* aqueous oxidation of the Si-H bond of Si(SiH3)3-H (a cluster model of silicon) by peracetic acid with HF, 3 extra explicit H2O, preassociated etchant at 1 mol/L, concerted oxidation: r²SCAN-D4/SMD//B3LYP-D4 (remark: this method missed its lab check; the change with temperature is unreliable; B3LYP-D4 and ωB97M-V disagree, so the saddle may be misplaced) log10 of the Eyring rate constant per bond (s⁻¹) at 80 °C and 1 M preassociated etchant 0.4
* the aqueous cleavage of the Si-N bond of SiF3-N(SiH3)2 (a cluster model of silicon nitride) by HCl, 3 further explicit waters, etchant at 1 mol/L, its parts already together, associative path: r²SCAN-D4/SMD//B3LYP-D4 (remark: this method missed its lab check; the change with temperature is unreliable; ωB97M-V's Si-N barriers are far below those from measured etch rates) log10 of the Eyring rate constant per bond (s⁻¹) at 80 °C and 1 M preassociated etchant 3.5
* Si-N cleavage reaction in silicon nitride wet etching by aqueous NH$_2$O⁻ (model cluster Si(NH$_2$)$_3$-NHSiH$_3$), 3 added explicit waters, c(etchant) = 1 mol/L, along the associative path: ωB97M-V/C-PCM//B3LYP-D4 (remark: this method missed its lab check; the change with temperature is unreliable; ωB97M-V's Si-N barriers are far below those from measured etch rates) base-10 logarithm of the per-bond Eyring rate in s⁻¹ at 80 °C and an etchant concentration of 1 mol L⁻¹ 0.8
* the aqueous cleavage of the Ga-O bond of [Ga(OH)3-OSi(OH)3]⁻ (a cluster model of a silicate of Ga) by HF with H3O⁺, 3 further explicit waters, etchant at 1 mol/L, its parts already together, a path on which the metal first binds the new group: r²SCAN-D4/SMD//B3LYP-D4 (remark: this method missed its lab check; the change with temperature is unreliable; the metal has fewer neighbors than in many solids, so may react far more easily than its film; the metal may hold too few waters; ωB97M-V's barriers on metals are below measured ones; forms with a further bridge, which can be much lower, were left out) log10 of the Eyring rate constant per bond (s⁻¹) at 80 °C and 1 M preassociated etchant 9.0
* Si-Si scission by F⁻(aq) (Si model cluster: Si(SiH$_3$)$_2$(OH)-SiH$_3$), no further explicit waters, etchant at 1 mol/L, associative path: DLPNO-CCSD(T)/CBS//B3LYP-D4 plus ωB97M-V/SMD solvation (remark: this method missed its lab check; the change with temperature is unreliable; with so few waters the separated reactants lie too high, so the etchant seems too reactive) base-10 logarithm of the per-bond Eyring rate in s⁻¹ at 80 °C and an etchant concentration of 1 mol L⁻¹ 8.7
* SiON wet-etch step in which OH⁻ cleaves the Si-O bond of the model cluster Si(NH$_2$)$_2$(OH)-OSiH$_3$ in water, 3 added explicit waters, c(etchant) = 1 mol/L, along the associative path: ωB97M-V/C-PCM//B3LYP-D4 (remark: this method missed its lab check; the change with temperature is unreliable) base-10 logarithm of the per-bond Eyring rate in s⁻¹ at 80 °C and an etchant concentration of 1 mol L⁻¹ 4.4
* Si-O cleavage by aqueous HF/CH3COOH in a Si(OSiH$_3$)$_2$F-OSiH$_3$ cluster representing SiO$_2$, associative route in 1 M pre-associated etchant with 3 extra explicit solvent waters: ωB97M-V/C-PCM//B3LYP-D4 (remark: this method missed its lab check; the change with temperature is unreliable) log10 of the Eyring rate constant per bond (s⁻¹) at 80 °C and 1 M preassociated etchant 2.5
* aqueous-phase Si–O bond cleavage by H2O in a Si(OSiH$_3$)$_2$(CH$_3$)-OSiH$_3$ cluster model of low-k organosilicate glass, +3 explicit H2O, pure H2O, associative: PBE0-D3(BJ)/SMD//B3LYP-D4 (remark: this method missed its lab check; the change with temperature is unreliable) log10 of the per-bond transition state theory rate in s⁻¹ at 80 °C in pure H2O -5.1, log10 of the per-bond transition state theory rate in s⁻¹ at 160 °C in pure H2O -3.7
* the aqueous cleavage of the Si-Ge bond of SiH(GeH3)(OH)-GeH3 (a cluster model of SiGe) by HF, 3 further explicit waters, etchant at 1 mol/L, associative path: PBE0-D3(BJ)/SMD//B3LYP-D4 (remark: this method missed its lab check; the change with temperature is unreliable; ωB97M-V's barriers for Ge and SiGe are far above those from measured etch rates) base-10 logarithm of the per-bond Eyring rate in s⁻¹ at 80 °C and an etchant concentration of 1 mol L⁻¹ 0.9
* splitting of SiF$_3$–CH$_3$ (a cluster mimicking low-k organosilica) at the Si–C bond by HF under aqueous conditions, 3 added explicit waters, c(etchant) = 1 mol/L, along the associative path: r²SCAN-D4/SMD//B3LYP-D4 (remark: this method missed its lab check; the change with temperature is unreliable) base-10 logarithm of the per-bond Eyring rate in s⁻¹ at 80 °C and an etchant concentration of 1 mol L⁻¹ -7.0
* Ge–H bond cleavage in the germanium cluster model GeH$_2$(GeH$_3$)-H by HF$_2$⁻ in aqueous solution, 1 M etchant, +3 explicit H2O, direct reaction, no adduct formed: PBE0-D3(BJ)/SMD//B3LYP-D4 (remark: this method missed its lab check; the change with temperature is unreliable; ωB97M-V's barriers for Ge and SiGe are far above those from measured etch rates) base-10 logarithm of the per-bond Eyring rate in s⁻¹ at 80 °C and an etchant concentration of 1 mol L⁻¹ -7.8
* breaking of the Ge-Si bond in a cluster model of SiGe, Ge(OH)$_2$F-SiH$_3$, on reaction with HF in the aqueous phase, 3 added explicit waters, c(etchant) = 1 mol/L, along the associative path: ωB97M-V/C-PCM//B3LYP-D4 (remark: this method missed its lab check; the change with temperature is unreliable; ωB97M-V's barriers for Ge and SiGe are far above those from measured etch rates) base-10 logarithm of the per-bond Eyring rate in s⁻¹ at 80 °C and an etchant concentration of 1 mol L⁻¹ -17.2
* the aqueous cleavage of the Si-Si bond of SiH2(OH)-Si(SiH3)(GeH3)2 (a cluster model of SiGe) by OH⁻, 3 further explicit waters, etchant at 1 mol/L, direct path with no adduct: LC-ωPBE-D3(BJ)/SMD//B3LYP-D4 (remark: this method missed its lab check; the change with temperature is unreliable) base-10 logarithm of the per-bond Eyring rate in s⁻¹ at 80 °C and an etchant concentration of 1 mol L⁻¹ 1.2
* aqueous-phase reaction of the [B(OH)$_3$-F]⁻ anion with water to break the B-F bond, 3 further explicit waters, in pure water, dissociative path: LC-ωPBE-D3(BJ)/SMD//B3LYP-D4 (remark: this method missed its lab check; the change with temperature is unreliable) log10 of the per-bond transition state theory rate in s⁻¹ at 80 °C in pure H2O 4.7, log10 of the per-bond transition state theory rate in s⁻¹ at 160 °C in pure H2O 4.7
* the aqueous cleavage of the Si-O bond of Si(CH3)(OH)2-OSi(OH)3 (a cluster model of a low-k organosilicate) by acid hydrolysis with H3O⁺, 3 further explicit waters, etchant at 1 mol/L, associative path: ωB97M-V/C-PCM//B3LYP-D4 (remark: this method missed its lab check; the change with temperature is unreliable; probably too high, as the hydronium must stay beside the bond) base-10 logarithm of the per-bond Eyring rate in s⁻¹ at 80 °C and an etchant concentration of 1 mol L⁻¹ -3.5, base-10 logarithm of the per-bond Eyring rate in s⁻¹ at 160 °C and an etchant concentration of 1 mol L⁻¹ -2.4
* Ge–N bond scission by HCl(aq) in the Ge(OH)$_3$-NH$_2$ cluster model of an oxidized Ge nitride surface, associative route in 1 M pre-associated etchant with 3 extra explicit solvent waters: PBE0-D3(BJ)/SMD//B3LYP-D4 (remark: this method missed its lab check; the change with temperature is unreliable) log10 of the Eyring rate constant per bond (s⁻¹) at 80 °C and 1 M preassociated etchant 7.6